Within HSE06+D3, an isolated sheet of orthorhombic ordered ScOCl₀.₅Br₀.₅ (Pmm2, no. 25) (1-layer) (remark: doubtful) is found to have an ionization energy of 8.2 eV.